DFT results

## Si(110), with one H on each top Si atom, etch step (*Si)(*SiH)2SiH + HF(g) + H2O(g) → (*Si)(*SiH)SiHF + *SiH2 + H2O(g) (HF breaking the Si-Si chain bond, with H2O as the proton's relay), 1.25 nm² cell
transition-state theory on r2SCAN+rVV10 results
remark: this method missed its lab check on barriers; a lower path may exist
log₁₀ of the surface reaction rate constant k (s⁻¹) from the adsorbed state at 25 °C: -20.9
log₁₀ of the surface reaction rate constant k (s⁻¹) from the adsorbed state at 250 °C: -7.5
log₁₀ of the surface reaction rate constant k (s⁻¹) from the adsorbed state at 600 °C: -0.5

## otherwise H-terminated Si(001)-(2×1), reaction SiH2CH3* + H* → SiH2* + CH4(g) (elimination from an adsorbed fragment; the group's CH3 leaves with the other site's H) at the two atoms of one dimer (Ge-SiH2CH3 and Ge-H), 2.36 nm² surface cell
transition-state theory on RPBE//r2SCAN+rVV10 results
remark: not checked against measurements
log10 of the rate coefficient for crossing the barrier, in s⁻¹, at 400 °C: -5.3
log10 of the rate coefficient for crossing the barrier, in s⁻¹, at 600 °C: -1.2
log10 of the rate coefficient for crossing the barrier, in s⁻¹, at 800 °C: 1.5
log10 of the rate coefficient for crossing the barrier, in s⁻¹, at 1000 °C: 3.3

## a-SiO2 with 4.1 Si-CH3 groups/nm², etch step (*O)3Si(CH3) + HF(g) + HF(g) → (*O)2SiF(CH3) + *OH + HF(g) (HF breaking the Si-O back bond, with a second HF as the proton's relay), Si site, reactant r(Si-O) = 1.62, 1.64, 1.67 Å and r(Si-C) = 1.85 Å, rupture of the 1.62 Å bond, A_cell = 1.45 nm²
transition-state theory on HSE06-D3(BJ)//r2SCAN+rVV10 with a ωB97M-V cluster correction results
remark: r2SCAN+rVV10 missed its lab check on barriers; may include the release of crowding strain; one patch of a glass that a learned potential made; one site of one small amorphous model
log₁₀ of the surface reaction rate constant k (s⁻¹) from the adsorbed state at 25 °C: -2.4
log₁₀ of the surface reaction rate constant k (s⁻¹) from the adsorbed state at 250 °C: 3.2
log₁₀ of the surface reaction rate constant k (s⁻¹) from the adsorbed state at 600 °C: 6.2

## otherwise H-passivated 4H-SiC(000-1), reaction PH2* → PH* + H* (decomposition of an adsorbed fragment; the group's H moves to a surface C atom that is two bonds from its site) at two neighbouring top atoms (C-PH2 and bare C), 0.98 nm² surface cell
transition-state theory on r2SCAN+rVV10 results
remark: this method missed its lab check on barriers
log10 of the rate coefficient for crossing the barrier, in s⁻¹, at 1100 °C: 11.1
log10 of the rate coefficient for crossing the barrier, in s⁻¹, at 1350 °C: 11.4
log10 of the rate coefficient for crossing the barrier, in s⁻¹, at 1600 °C: 11.6

## β-Si3N4(0001), surface coverage 6.0 NH2 nm⁻² and 6.0 NH nm⁻², reaction N-AlMe(OiPr)* + NH3 → N-Al(NH2)(OiPr)* + CH4 (co-reactant's ligand exchange; following N-H* + AlMe2(OiPr) → N-AlMe(OiPr)* + CH4; the grafted Al is bonded to one N and two NH2 of the surface), 1.50 nm² surface cell
transition-state theory on ωB97M-V//r2SCAN+rVV10 with a CCSD(T) cluster correction results
remark: r2SCAN+rVV10 missed its lab check on barriers; a lower path may exist
log10 k (s⁻¹) for barrier crossing from the adsorbed state, 300 °C: 1.4
log10 k (s⁻¹) for barrier crossing from the adsorbed state, 400 °C: 3.1